DFT results

At the HSE06 hybrid DFT level, tetragonal intermetallic Au2NiSn in #123 (remark: doubtful) shows a mean magnitude of the group velocity on the Fermi surface of 7.995 10⁵ m/s.

According to DFT-LDA, orthorhombic SnHgSeTe in #38 (remark: doubtful) has a mean magnitude of the group velocity on the Fermi surface of 9.334 10⁵ m/s.